Computed values

trigonal GeSi2C3 (space group No. 156); LDA; atomic volume 10.7 Å³/atom
HfTi2InC (space group P4/mmm); optB88-vdW; atomic volume 16.4 Å³/atom